formula, case, functional, remark, result
the reaction AlH2(acac)* → AlH(acac)* + H* on Ir(111), acac: acetylacetonate, rev-vdW-DF2, this method missed its lab check; a bond is so stretched that an adsorbate may be little more than its pieces, activation barrier relative to the adsorbed reactant 0.07 eV
Mo(N(CH3)2)4* → Mo(CH3NCH2)(N(CH3)2)3* + H* on B-precovered Mo(110) (24.0 B/nm²), supercell area of 1.75 nm², r2SCAN+rVV10//rev-vdW-DF2, the same calculation in rev-vdW-DF2 missed its lab check on clean surfaces' barriers; the search may have missed a lower arrangement of the layer, activation barrier relative to the adsorbed reactant 0.94 eV; ETS − E(separately adsorbed products) 1.91 eV; transition-state energy referenced to the vapour-phase reactant -3.48 eV
reaction Hdmpd* → dmpd* + H* on Ru(10-15), "Hdmpd: 2,4-dimethyl-1,3-pentadiene, dmpd: 2,4-dimethylpentadienyl", rev-vdW-DF2, this method missed its lab check, activation barrier relative to the adsorbed reactant 0.18 eV; transition-state energy referenced to the vapour-phase reactant -3.05 eV
reaction CO* → C* + O* on Al/Ni-terminated NiAl(110) precovered with 8.5 CO per nm², supercell area of 0.94 nm², RPBE//rev-vdW-DF2, "the barrier may be too high, as the path starts above the reactants' lowest state; the saddle has no imaginary mode on a rigid slab; the surface itself rearranges; the saddle is mainly another motion than the bond's breaking; the reactant is unbound in this method, so this means little", activation barrier relative to the adsorbed reactant 2.08 eV
the reaction Rh(cyclo[CCHCHCHCH])(C2H4)2* → Rh(C2H4)2* + cyclo[CCHCHCHCH]* on Rh(111), -, optB88-vdW//rev-vdW-DF2, the same calculation in rev-vdW-DF2 missed its lab check; the saddle has no imaginary mode on a rigid slab; the top lies below the separated reactants or products, activation barrier relative to the adsorbed reactant 0.45 eV
reaction AlH3(N(CH3)3)* → AlH3* + N(CH3)3* on Al-terminated θ-CuAl2(001) precovered with 15.7 Al per nm², supercell area of 1.46 nm², RPBE//rev-vdW-DF2, "the barrier may be too high, as the path starts above the reactants' lowest state; only an estimate, as no saddle converged", "activation barrier relative to the adsorbed reactant 0.71 eV; transition-state energy referenced to the vapour-phase reactant 0.32 eV; transition-state energy relative to that on the clean surface, both referenced to the gas phase 0.63 eV"
reaction Ru(chd)(CO)3* → Ru(cyclo[CH2CHCHCHCHCH])(CO)3* + H* on Al-terminated RuAl(100), "chd: 1,3-cyclohexadiene", optB88-vdW//rev-vdW-DF2, "the same calculation in rev-vdW-DF2 missed its lab check; an adsorbed state has a lower form, perhaps behind a barrier; the barrier may be too low, as DFT didn't follow the whole path", activation barrier relative to the adsorbed reactant 0.71 eV
splitting of surface-bound Ta(NH2)Cl3 into surface-bound TaCl3 and NH2 on the nitrogen-terminated (10-11) face of the epsilon phase of TaN, -, rev-vdW-DF2, this method missed its lab check, activation barrier relative to the adsorbed reactant 0.53 eV
"cleavage of hydrogen from surface-bound CH3NH, with CH2NH and H both staying adsorbed, on tetragonal MoSi2(112) terminated by silicon", -, optB88-vdW//rev-vdW-DF2, the same calculation in rev-vdW-DF2 missed its lab check, activation barrier relative to the adsorbed reactant 1.24 eV
reaction cyclo[CCHCHCHCH]* → cyclo[CCCHCHCH]* + H* on Al-terminated γ-TiAl(110), -, optB88-vdW//rev-vdW-DF2, the same calculation in rev-vdW-DF2 missed its lab check, activation barrier relative to the adsorbed reactant 0.13 eV
"elementary step *SiClF2 → *SiClF + *F on the Si/Ti-terminated (131) facet of TiSi2 (C54 structure, a < b < c)", -, RPBE//rev-vdW-DF2, -, activation barrier relative to the adsorbed reactant 0.40 eV
"CH2NCH2_ad → CH2NCH_ad + H_ad on δ-Ni2Si (100) (Ni-terminated, axes b < a < c)", -, RPBE//rev-vdW-DF2, -, activation barrier relative to the adsorbed reactant 0.93 eV
"H-transfer step from adsorbed CH2OH to the Cu(111) surface, CH2OH* → HCHO* + H*", -, RPBE//rev-vdW-DF2, -, activation barrier relative to the adsorbed reactant 0.98 eV
the reaction Co(cyclo[CCHCHCHCH])(CO)2* → Co(CO)2* + cyclo[CCHCHCHCH]* on Co/Si-terminated CoSi(100), -, r2SCAN+rVV10//rev-vdW-DF2, "the same calculation in rev-vdW-DF2 missed its lab check; the energy of spin polarization is rev-vdW-DF2's; the barrier may be far too high, as the path may not begin at the reactant's lowest pose; only an estimate, as no saddle converged; the slab's lower magnetic state isn't used", activation barrier relative to the adsorbed reactant 1.15 eV